crystal & case & theory & remark & mean Be ECoN & average Be bond length [Å] & average Bader charge of Be [e] & separation of the closest Be–V_O pair [Å] & mean bond-vector change far from the dopant atoms [Å] \\
\hline
vacuum-separated HfO$_2$ ($\bar{1}$11) slab containing 6 cation layers and constructed from the monoclinic structure (space group P21/c) & bare, defects per 44 Å²: 1 Be on Hf and 1 V_O, dopant position: cation layer 2 (surface = 1) & r2SCAN+rVV10 & not checked against measurements & 3.0 & 1.531 & 1.73 & 2.85 & 0.01 \\